DFT results

At the HISS level, a sheet of Zr2Sn3S7Se3 (space group Cm) (1 layer) shows a calculated band gap of 1.93 eV.
At the HSE level, Sr5CaAs4P2 (space group Amm2) shows an E_form of -1.20 eV atom⁻¹.
According to PBEsol+DMFT, CoCr2Ni5 (space group I4/mmm) has a maximum dynamically screened moment of a d shell in the paramagnetic state of 2.128 μ_B and a max. instantaneous d moment of 2.838 μ_B.
According to HSE, Zr_Nb in CuHfNbSi2 (space group C2/m) (1 in every 6 substituted) has a density of states within about 0.4 eV of the Fermi energy of 0.218 states/eV per atom.
According to HISS+SOC, the (10-10) surface of InBiSe2 (space group R-3m) (11.0 Å film) has a calculated band gap of 0.23 eV.
According to r2SCAN+SOC, the (100) Ir5Rh4 surface (space group I4/mmm) (film thickness 4.0 Å) has a work function φ of 4.52 eV.
According to HSE06+D3(BJ), N_O (site 1 of 3) in O7V3 (space group Pmmn) (1 in every 28 substituted) (remark: doubtful: it includes the strain energy of another functional's geometry) has a substitutional energy of 3.91 eV.
At the HISS level, the (11-20) Co2NiPd surface (space group P-6m2) (film thickness 6.4 Å) (remark: doubtful: it includes the strain energy of another functional's geometry) shows a surface formation energy of 1.05 J m⁻².
According to GGA-PBEsol, La6NiSn2 (space group Fm-3m) has a frequency of the lowest Γ-point optical mode (negative values denote imaginary frequencies) of 47.93 cm-1.
According to vdW-DF-cx, a (100) thin film of Ga2La2Mg (thickness ≈ 8 Å, indices referred to the ordered cell, Al substituted for the outermost Ga) has a calculated band gap of 0.00 eV.
At the DFT-LDA level, the (100) AsCdCs surface (space group P4/nmm) (film thickness 11.5 Å) (remark: doubtful: it includes the strain energy of another functional's geometry) shows a surface formation energy of 0.54 J m⁻².
According to DFT-LDA, a neutral Zn-on-Sc antisite (next to 3 Sc, 1 Y and 12 Zn) in YSc3Zn8 (space group P3m1) (36-atom cell) has a density of states within about 0.4 eV of the Fermi energy of 0.738 states/eV per atom.
At the GGA-PBEsol level, Mn2Rh6B (space group Fm-3m) shows an E_form of -0.16 eV atom⁻¹.
At the HSE level, neutral v_Cd in Br6CdK4 (space group R-3c) (44-atom supercell, elemental reference states) (remark: doubtful: it includes the strain energy of another functional's geometry) shows a formation energy of 5.79 eV.
According to PET-OMat-S (machine-learned potential), P_B in orthorhombic B2Ru (1 in every 16 substituted) has a substitutional energy of 1.22 eV.
According to rVV10, Sb_Se (site 2 of 3) in Nb2PdSe6 (space group C2/m) (1 in every 30 substituted) has a substitutional energy of 1.43 eV.
At the PBEsol+D3 level, neutral v_As (site 2 of 5) in ordered In0.2Ga0.8As (space group Cm) (30-atom supercell, elemental reference states) (remark: doubtful: it includes the strain energy of another functional's geometry) shows a formation energy of 3.15 eV.
According to r²SCAN, the (10-10) AlAuNiZr surface (space group P-3m1) (film thickness 14.7 Å) has an average nearest-neighbour interatomic distance of 2.537 Å, a slab thickness d between the centres of the outermost atoms of 13.51 Å and a shortest interatomic distance d_min of 2.436 Å.
According to r2SCAN+rVV10, a sheet of SnSbTe3 (space group P21/m) (1 layer) has an E_form of -0.11 eV atom⁻¹.
According to GGA-PBEsol, the (101) surface of Pu2Pd2In (space group P4/mbm) (6.9 Å film) (remark: not the ground state) has a density of states within about 0.2 eV of the Fermi energy of 3.544 states/eV per atom, a spin polarization ratio near the Fermi energy of 87.02 % and a largest single-site spin moment (m_max) of 5.088 μ_B.
According to r²SCAN, the (100) surface of V4N3 (space group I4/mmm) (10.1 Å film) has a surface formation energy of 1.43 J m⁻².
At the r²SCAN level, Ir2Se2Te4V (space group Cm) shows a density of states within about 0.4 eV of the Fermi energy of 0.408 states/eV per atom, a spin polarization ratio near the Fermi energy of 13.09 % and a largest single-site spin moment (m_max) of 2.046 μ_B.
According to PBEsol+DMFT, neutral Co_Ir in Co4IrZr (space group F-43m) (calculated in a cell of 24 atoms) has a maximum dynamically screened moment of a d shell in the paramagnetic state of 1.510 μ_B and a max. instantaneous d moment of 1.832 μ_B.
At the HSE level, Hg_Ag in AgCu2PS4 (space group Pmn2_1) (1 in every 4 substituted) shows a calculated occupied-unoccupied gap of 0.000 eV.
According to r²SCAN, Ti_Y in AgMg2Y (space group Cmcm) (1 in every 8 substituted) has an a-axis lattice constant of 4.082 Å, a lattice parameter b of 10.73 Å, a c of 8.396 Å, an avg. dopant–NN distance (13 neighbors) of 3.269 Å and a relative variation of the volume per atom of -1.462 %.
At the HSE12s level, the (311) alpha-Cr surface (film thickness 6.4 Å) shows a calculated band gap of 0.00 eV. Experiment gives bulk Cr (bcc, Im-3m) a band gap of 0 eV (a metal, no gap).
According to GGA-PBEsol, the (110) β-Ni2O7P2 surface (film thickness 14.9 Å) (remark: not the ground state) has a surface formation energy of 0.48 J m⁻².
According to HSE12s, Ga substituting for In in Ti2InN (space group P63/mmc) (1 in 8) has a density of states within about 0.4 eV of the Fermi energy of 0.360 states/eV per atom.
According to SG4, NiSe6V2 (space group C2/m) has a density of states within about 0.2 eV of the Fermi energy of 0.322 states/eV per atom.
At the GGA-PBEsol level, CdO3Zn2 (space group Fmmm) (remark: doubtful: it relaxed to a cell whose proportions differ from the given one's by over 8%) shows a density of states within about 0.4 eV of the Fermi energy of 0.106 states/eV per atom.
According to PET-MAD-S 1.6 (machine-learned potential), AgHg3Nb6 (space group Amm2) has an E_form of 0.10 eV atom⁻¹.
At the mBEEF level, Zn substituting for Ge (site 1 of 2) in Ti2Ge (space group P31m) (1 in 9) shows a density of states within about 0.4 eV of the Fermi energy of 0.770 states/eV per atom.